WAl12 (Im-3), Li_Al center, 1 in 48
functional: r2SCAN
lattice constant a: 7.543 Å
mean distance from the doped site to its 11 nearest neighbours: 2.820 Å
change in volume per atom: 0.162 %

Hg2Zn3Te5 (Cm)
functional: r2SCAN
lattice constant a: 7.701 Å
lattice constant b: 4.446 Å
lattice constant c: 18.42 Å

Sr2Au4InSn3 (P-4m2), Al_In center, 1 in 4
functional: r2SCAN
lattice constant a: 4.681 Å
lattice constant c: 11.29 Å
mean distance from the doped site to its 4 nearest neighbours: 2.620 Å
change in volume per atom: -0.958 %

GaAl3P2Sb2 (Cm), Se substituting for P (next to 2 Al and 2 Ga), 1 in 12
functional: r2SCAN
lattice constant a: 13.57 Å
lattice constant b: 4.164 Å
lattice constant c: 7.114 Å
mean distance from the doped site to its 4 nearest neighbours: 2.577 Å
change in volume per atom: 0.882 %